[HSE06 hybrid DFT] CaF2 in Fm-3m, Ti on Ca's site: closest titanium–fluorine distance, charge state +2 = 1.88 Å, off-center displacement of Ti (charge state +2) = 0.25 Å, closest titanium–fluorine distance, charge state +1 = 2.13 Å, off-center displacement of Ti (charge state +1) = 0.00 Å, closest titanium–fluorine distance, charge state 0 = 2.29 Å, off-center displacement of Ti (charge state 0) = 0.00 Å
[HSE06 (relaxed in HSE06)] H interstitial in amorphous Ga-Zn-O (Ga:Zn = 2:1), number of atoms: 168, sample index: 5, Fermi level: CBM, reference: ½H2 (remark: a learned potential made the glass; not checked against measurements; includes a lasting rearrangement of the glass): defect formation energy at the lowest-energy site (q = -1, OH beside two trapped electrons) = -0.62 eV